Computed values

formula & case & theory & remark & theoretical mean energy of the lowest majority-spin impurity band in the gap (above the valence band edge) [eV] & theoretical bottom of the lowest majority-spin impurity band in the gap (above the valence band edge) [eV] & theoretical top of the lowest majority-spin impurity band in the gap (above the valence band edge) [eV] & filling of the lowest majority-spin impurity band in the gap [%] & share on W of the lowest majority-spin impurity band in the gap [%] & share on W's neighbors of the lowest majority-spin impurity band in the gap [%] \\
\hline
W_Zn-doped MgZnO2 (Pmc21) at 6.25% site fraction, 1.3×10²¹ W/cm³ & ordered alloy, periodic array of neutral dopants, at the undoped r2SCAN lattice, site symmetry 1, no spin-orbit coupling & TASK on r2SCAN geometries & not checked against measurements; another form is close in energy, and other methods may prefer it & 1.96 & 1.82 & 2.08 & 100 & 55 & 20 \\